First-principles data

NiTa2Se7 in C2/m, r2SCAN structure, axes b < a < c; r2SCAN + Boltzmann transport with a constant mean free path (remark: not checked against measurements; without dispersion, so weakly bound layers or chains may lie too far apart); transverse ordinary magnetoresistance Δρ/ρ_0 (three-axis mean, B × mean free path = 100 T·nm): 3.7 %; transverse ordinary magnetoresistance Δρ/ρ_0 (three-axis mean, B × mean free path = 1000 T·nm): 98 %; longitudinal orbital MR (three-axis average, field × mean free path = 100 T nm): 1.7 %; longitudinal orbital MR (three-axis average, field × mean free path = 1000 T nm): 21 %